hexagonal SrPd$_{5}$(10$\bar{1}$0) on a tetragonal BaTiO$_{3}$(100) substrate, lattice match 2 was studied in r2SCAN+rVV10 (remark: this method failed a lab check: work of separation), where its work of separation equals 1.55 J/m².
Within DFT-r2SCAN, Pt$_{6}$Cu$_{5}$Ge (space group #65) is found to have a density of 15.85 g/cm³, an energy above competing phases of -10 meV/atom, a cohesive energy of 5.04 eV/atom and a states at Fermi level of 0.36 per eV per atom.
Fm-3m HfC(100) on F-43m ErAuSn(100) was studied in r2SCAN+rVV10 with HSE06 band edges (remark: this method failed a lab check: a barrier's change between two metals on one substrate; 4f levels left out), where its electron barrier equals 0.223 eV and its hole barrier equals -0.196 eV.
Within r2SCAN+rVV10, cubic Au(111) on a tetragonal AgGaTe$_{2}$(101) substrate is found to have a shortest distance across of 2.74 Å and an interface dipole of 0.678 eV.
Within r2SCAN+rVV10 with HSE06 band edges, P-421m BaS3(100) on F-43m InP(111)B is found to have a valence offset (film less substrate) of -0.246 eV and a conduction offset (film less substrate) of 0.824 eV.
Within DFT-r2SCAN, Ga$_{2}$Si$_{2}$O$_{7}$ (space group #15) is found to have a calculated band gap of 4.76 eV.
Within r2SCAN+rVV10, cubic Nb$_{3}$Ge(100) on a hexagonal BeO(10$\bar{1}$0) substrate is found to have a shortest distance across of 2.17 Å and an interface dipole of 0.309 eV.
the ZnCdSe (Zn fraction 0.375)/Cd$_{0.5625}$Mg$_{0.4375}$S$_{0.1875}$Se$_{0.8125}$ heterojunction, coherently strained to (001)-oriented Zn$_{0.625}$Cd$_{0.375}$Se was studied in HSE06 + spin-orbit coupling, where its electron barrier from the first layer into the second equals 0.276 eV, its hole barrier from the first layer into the second equals 0.404 eV, its calculated first layer's gap equals 1.60 eV and its calculated second layer's gap equals 2.28 eV.